Calculated properties

gas-phase reaction Sn(NEtMe)4 + H2O → Sn(NEtMe)3(OH) + HNEtMe by ωB97M(2)//PBE0-D3(BJ) (remark: not checked against measurements; the reactants first form a complex; the barrier from the reactants' complex may be much higher) → activation enthalpy at 298 K (one step, from separated reactants) -0.8 kJ/mol
Cl_O in low-density a-InGaZnO4 (5.24 g/cm³), at an O site originally bonded to Ga at 1.81 Å, Ga at 1.86 Å, Zn at 2.00 Å, Fermi level at the conduction band minimum, against ½Cl2 and ½O2 by HSE06 (relaxed in HSE06) (remark: a learned potential made the glass; not checked against measurements; one site in one model; the ion has left its site, so it's more like an interstitial near a neutral vacancy) → formation energy (charge -1) 2.67 eV
amorphous In-Ga-Zn oxide (In:Ga:Zn = 1:1:2), Zn atom (with a share of the trapped electrons; neighbours O at 1.95, 2.03 and 2.03 Å; nearest metal Zn at 2.40 Å; 1.72 Å from the defect) at an O vacancy (charge 0; the missing O was bonded to 1 In, 1 Ga and 2 Zn; nearest metals Zn at 1.6 Å, Zn at 1.7 Å, In at 2.1 Å, Ga at 2.9 Å and Ga at 3.7 Å) by r2SCAN ΔSCF (remark: not checked against measurements; a learned potential made the glass; includes a lasting rearrangement of the glass) → core-level Zn 2p binding-energy shift (relative to its element's mean in the defect-free film) -0.40 eV
gas-phase ion-pair formation e⁻ + IrCp(CO)(CNMe) → Ir(CO)(CNMe)⁺ + Cp⁻ + e⁻, CNMe: methyl isocyanide by PBE0-D3(BJ)//ωB97X-D3(BJ) (remark: not checked against measurements; a ground state's spin is unsure) → thermochemical threshold energy at 0 K 9.58 eV
the gas-phase dissociation ScI2(OH) → ScI2 + OH by CCSD(T)//ωB97X-D3(BJ) (remark: not checked against measurements) → bond dissociation energy at 0 K 5.76 eV
amorphous SiN:H network in which H makes up 20% of the atoms (Si44N62H26 cell), one Kr atom, at one cell's lowest site, centred 0.73 Å from the nearest atom of the undisturbed glass, closest contact Kr to H 2.29 Å, at rest by r2SCAN+rVV10 (remark: the glass is a bond-switching model) → harmonic wavenumber of the guest with the glass held still (highest mode) 140 cm-1, harmonic wavenumber of the guest with the glass held still (2nd highest mode) 80 cm-1, harmonic wavenumber of the guest with the glass held still (3rd highest mode) 50 cm-1
SiHF2(a) → SiHF(a) + F(a) on the Si-terminated (111) face of TiSi2, Strukturbericht C54 by rev-vdW-DF2 (remark: not checked against measurements) → reaction energy (each species adsorbed separately) 0.19 eV
product adduct in the gas-phase ligand-exchange reaction of AlH(CH3)2 with Al(C2H5)3 to give Al(C2H5)(CH3)2 and AlH(C2H5)2, singlet by ωB97X-D3(BJ) → Al-H distance (bond that the reaction breaks) 1.74 Å, Al-H Mayer bond order (bond that the reaction breaks) 0.45, Al-C distance (bond that the reaction breaks) 3.74 Å, Al-C Mayer bond order (bond that the reaction breaks) 0.00, Al-C distance (bond that the reaction forms) 1.97 Å, Al-C Mayer bond order (bond that the reaction forms) 1.06